| compound | system | functional | remark | result |
|---|---|---|---|---|
| reduced-density amorphous InGaZnO4 (ρ = 5.53 g cm⁻³) | O atom (bonded to 1 In, 2 Ga and 1 Zn; 2.48 Å from the defect) at interstitial H (charge +1; as a hydroxyl; nearest metals Zn at 2.4 Å, Ga at 2.7 Å, Zn at 2.8 Å, Ga at 2.8 Å and Zn at 2.9 Å) | r2SCAN | such values missed their lab check; a learned potential made the glass | ¹⁷O quadrupolar coupling constant C_Q -2.38 MHz; quadrupolar asymmetry parameter η_Q 0.18 |
| amorphous In-Ga-Zn oxide (In:Ga:Zn = 3:1:1) | O atom (bonded to 3 In and 1 Zn at 2.16 to 2.27 Å), defect-free, quenched sample 7 | LAK on r2SCAN geometries | such values missed their lab check; a learned potential made the glass | ¹⁷O quadrupolar coupling constant C_Q 2.05 MHz |
| amorphous In-Ga-O with In:Ga = 1:5 | O atom (bonded to 3 Ga; 2.75 Å from the defect) (the higher in coupling of 2 such) at an O vacancy with one H 3.2 Å away (charge -1; as H on metal; the missing O was bonded to 3 Ga; the metals nearest to the vacant site are Ga at 1.6 Å, In at 1.8 Å, Ga at 2.1 Å, Ga at 3.1 Å and Ga at 3.4 Å) | r2SCAN | such values missed their lab check; a learned potential made the glass; metals trap two of the electrons, and in HSE06 such forms are almost never as stable as charge +1 | ¹⁷O quadrupolar coupling constant C_Q 6.09 MHz; quadrupolar asymmetry parameter η_Q 0.51 |
| amorphous In-Ga-O with In:Ga = 1:1 | O atom (bonded to 1 In and 2 Ga; 3.56 Å from the defect) at an O vacancy holding two H (charge 0; as two H on metals; the missing O was bonded to 3 In and 1 Ga; nearest metals In at 1.9 Å, In at 2.1 Å, Ga at 2.4 Å, In at 2.5 Å and In at 3.9 Å) | r2SCAN | such values missed their lab check; a learned potential made the glass | ¹⁷O quadrupolar coupling constant C_Q 4.92 MHz; quadrupolar asymmetry parameter η_Q 0.32 |
| amorphous In-Ga-Zn oxide (In:Ga:Zn = 10:1:1) | O atom (bonded to 3 In and 1 Zn; 2.88 Å from the defect) at an O vacancy (charge 0; the missing O was bonded to 3 In and 1 Ga; nearest metals Ga at 1.5 Å, In at 2.2 Å, In at 2.2 Å, In at 2.8 Å and In at 3.6 Å) | LAK on r2SCAN geometries | such values missed their lab check; a learned potential made the glass; the structure isn't a minimum in HSE06; includes a lasting rearrangement of the glass; the sign means little, as η is near 1 | ¹⁷O quadrupolar coupling constant C_Q -2.74 MHz |
| amorphous In-Zn-O with In:Zn = 1:1 | O atom (of a hydroxyl; neighbours Zn at 2.18 Å (which has 5 O), In at 2.24 Å (5 O), In at 2.25 Å (5 O); H at 0.986 Å; 0.99 Å from the defect) at interstitial H (charge +1; as a hydroxyl; nearest metals Zn at 2.3 Å, Zn at 2.3 Å, Zn at 2.6 Å, In at 2.6 Å and In at 2.8 Å) | HSE06 on r2SCAN geometries | such values missed their lab check; a learned potential made the glass | ¹⁷O quadrupolar coupling constant C_Q -4.46 MHz; quadrupolar asymmetry parameter η_Q 0.69 |
| amorphous indium gallium zinc oxide with an atomic ratio of In:Ga:Zn = 2:1:3 | O atom (bonded to 1 In and 2 Ga at 1.82 to 2.15 Å), undefected host, quenched structure no. 6 | r2SCAN with semicore states | such values missed their lab check; a learned potential made the glass; the sign means little, as η is near 1 | ¹⁷O quadrupolar coupling constant C_Q 4.60 MHz |
| amorphous In2O3 | O atom (bonded to 4 In; 3.35 Å from the defect) at an O vacancy (charge +2; the missing O was bonded to 4 In; nearest metals In at 2.4 Å, In at 2.4 Å, In at 2.4 Å, In at 2.5 Å and In at 3.1 Å) | r2SCAN | such values missed their lab check; a learned potential made the glass | ¹⁷O quadrupolar coupling constant C_Q 2.04 MHz; quadrupolar asymmetry parameter η_Q 0.21 |
| amorphous In-Zn-O with In:Zn = 1:2 | O atom (bonded to 3 In and 2 Zn at 2.11 to 2.32 Å), undefected host, quenched structure no. 5 | LAK on r2SCAN geometries | such values missed their lab check; a learned potential made the glass | ¹⁷O quadrupolar coupling constant C_Q -2.04 MHz |
| amorphous In-Zn-O with In:Zn = 2:1 | O atom (bonded to 2 In and 2 Zn; 2.52 Å from the defect) at an O vacancy holding one H (charge -1; as H on metal; the missing O was bonded to 3 In and 1 Zn; nearest metals In at 1.9 Å, In at 2.1 Å, In at 2.6 Å, Zn at 2.7 Å and In at 2.9 Å) | LAK on r2SCAN geometries | such values missed their lab check; a learned potential made the glass; it may ionize in a larger cell; metals trap two of the electrons, and in HSE06 such forms are almost never as stable as charge +1 | ¹⁷O quadrupolar coupling constant C_Q 2.81 MHz |
| amorphous indium gallium zinc oxide with an atomic ratio of In:Ga:Zn = 1:1:4 | O atom (bonded to 2 Ga and 2 Zn; 2.60 Å from the defect) at an O vacancy with one H 3.8 Å away (charge -1; as H on metal; the missing O was bonded to 1 In, 1 Ga and 2 Zn; the metals nearest to the vacant site are Zn at 1.6 Å, In at 1.6 Å, Zn at 2.1 Å, Zn at 2.4 Å and Ga at 2.9 Å) | r2SCAN | such values missed their lab check; a learned potential made the glass; it may ionize in a larger cell; metals trap two of the electrons, and in HSE06 such forms are almost never as stable as charge +1 | ¹⁷O quadrupolar coupling constant C_Q 3.32 MHz; quadrupolar asymmetry parameter η_Q 0.62 |
| amorphous indium gallium zinc oxide with an atomic ratio of In:Ga:Zn = 1:1:2 | O atom (bonded to 1 In, 1 Ga and 1 Zn at 1.80 to 2.10 Å) (the lower in coupling of 2 such), undefected host, quenched structure no. 8 | LAK on r2SCAN geometries | such values missed their lab check; a learned potential made the glass | ¹⁷O quadrupolar coupling constant C_Q 4.16 MHz |